Computed values

| formula | symmetry | case | method | remark | birefringence (extraordinary less ordinary index) |
|---|---|---|---|---|---|
| Ca2F6Mg | P-31m | - | r²SCAN | doubtful: two programs disagree under PBEsol | -0.040 |
| zinc-blende AlN | - | - | PBEsol | - | 0.000 |
| Ca2CdTe3 | P-3m1 | using the Ca2MgTe3 cell parameters | PBEsol | doubtful: two programs disagree under PBEsol | -0.046 |
| ordered Al0.5Sc0.25Ga0.25N | R3m | - | PBEsol | - | -0.064 |
| CuS2Sc | R-3m | - | PBEsol | doubtful: two programs disagree under PBEsol | 0.140 |
| BBr2Cd2O3Rb | R32 | - | PBEsol | doubtful: two programs disagree under PBEsol | 0.037 |
| AlP | P4_2/mnm | - | PBEsol | doubtful: two programs disagree under PBEsol | -0.044 |
| TlAlMo2O8 | P-3m1 | - | PBEsol | doubtful: two programs disagree under PBEsol | -0.065 |
| AuBa2O6Sc | Fm-3m | - | LDA | - | 0.000 |
| HfGe2N4 | I-42d | - | PBEsol | doubtful: two programs disagree under PBEsol | -0.069 |
| Ca2WSeO8 | I-4 | - | PBEsol | - | -0.015 |
| Ag3TaSSe3 | R3m | -0.75% biaxial strain in the (0001) plane | r²SCAN | doubtful: two programs disagree under PBEsol | 0.042 |
| OPoSr2 | P4/nmm | - | r²SCAN | doubtful: two programs disagree under PBEsol | -0.117 |